Computed values

[r2SCAN+rVV10] SnCdSBr2 (Cmcm): average QTAIM charge of Cd = 1.06 e, average QTAIM charge of Sn = 1.11 e, average QTAIM charge of S = -0.96 e, average QTAIM charge of Br = -0.61 e